* gas-phase reaction RuH2(PF3)4 → Ru(PF3)4 + H2: a collision-limit estimate on ωB97M(2)//PBE0-D3(BJ) with Lindemann falloff (remark: not checked against measurements) log10 of an upper bound on the rate constant in s⁻¹ (300 °C, in 100 Pa of N2) 1.8
* gas-phase reaction NbCp(CO)4 → Nb(CO)4 + Cp: a collision-limit estimate on ωB97M-V//PBE0-D3(BJ) with Lindemann falloff (remark: not checked against measurements) log10 of an upper bound on the rate constant in s⁻¹ (300 °C, in 100 Pa of N2) -21.9